DFT results

We ran HISS on thallium aluminum arsenide (TlAl₃As₄) (I-42m) and found that its calculated electronic band gap at the HISS level is 1.91 eV and its calculated excess of the smallest direct bandgap over the fundamental bandgap at the HISS level is 0.07 eV.